compound	case	method	remark	thermochemical threshold energy at 0 K [eV]
the gas-phase dissociative electron attachment e⁻ + GeCl → Ge + Cl⁻	-	r2SCAN-D4//ωB97X-D3(BJ)	not checked against measurements; an atom's spin-orbit lowering may be too small	0.60
dissociative attachment process e + CF$_2$I → F + CFI⁻ in the gas phase	-	ωB97M-V//ωB97X-D3(BJ)	not checked against measurements	2.56
gas-phase dissociative ionization e⁻ + SiF3(OiPr) → SiF2(OiPr)⁺ + F + 2 e⁻	-	B2GP-PLYP-D3(BJ)//ωB97X-D3(BJ)	not checked against measurements	14.50
gas-phase dissociative electron attachment e⁻ + Si(SiMe3)Cl2 → SiCl2⁻ + SiMe3	-	r2SCAN-D4//ωB97X-D3(BJ)	not checked against measurements	0.58
gas-phase dissociative electron attachment e⁻ + Ga(CH2Ph)Cl2 → Ga(CH2Ph)Cl⁻ + Cl	-	r2SCAN-D4//ωB97X-D3(BJ)	not checked against measurements	2.08
Ir(O)H + H⁺ + 2e⁻ channel in the electron ionization of gas-phase Ir(O)H$_2$	-	B2GP-PLYP-D3(BJ)//ωB97X-D3(BJ)	not checked against measurements	16.42
gas-phase dissociative electron attachment e⁻ + SnHEt3 → SnHEt2 + C2H5⁻	-	ωB97M-V//ωB97X-D3(BJ)	not checked against measurements	2.99
electron-induced dipolar dissociation of gaseous Nb(O)H$_2$ into H⁻ and Nb(O)H⁺	-	PBE0-D3(BJ)//ωB97X-D3(BJ)	not checked against measurements	9.84
process e⁻ + Mo(C$_4$H$_6$)(CO) → Mo(C$_4$H$_6$)⁻ + CO (DEA, gas phase)	ligand: butadiene	ωB97M-V//ωB97X-D3(BJ)	not checked against measurements; a ground state's spin is unsure	1.35
the gas-phase dissociative ionization e⁻ + GaBr3(C2H4) → GaBr2(C2H4)⁺ + Br + 2 e⁻	-	r2SCAN-D4//ωB97X-D3(BJ)	not checked against measurements	10.49
AlFBr + F⁺ + 2e⁻ channel in the electron ionization of gas-phase AlF$_2$Br	-	r2SCAN-D4//ωB97X-D3(BJ)	not checked against measurements	23.96
gas-phase dissociative electron attachment e⁻ + FeCpCl(CO) → FeCpCl⁻ + CO	-	B2GP-PLYP-D3(BJ)//ωB97X-D3(BJ)	not checked against measurements; a ground state's spin is unsure	-0.97
the gas-phase ion-pair formation e⁻ + GaMe2(OH2) → GaMe2⁻ + H2O⁺ + e⁻	-	ωB97M-V//ωB97X-D3(BJ)	not checked against measurements	11.79
process e⁻ + Pd(PF$_3$)$_2$ → Pd(PF$_3$)⁻ + PF$_3$ (DEA, gas phase)	-	PBE0-D3(BJ)//ωB97X-D3(BJ)	not checked against measurements	0.62
the gas-phase ion-pair formation e⁻ + NbF4(NCO) → NbF4⁺ + NCO⁻ + e⁻	-	ωB97M-V//ωB97X-D3(BJ)	not checked against measurements	8.50
Sn(NH$_2$) + F⁺ + 2e⁻ channel in the electron ionization of gas-phase SnF(NH$_2$)	-	CCSD(T)//ωB97X-D3(BJ)	not checked against measurements	22.58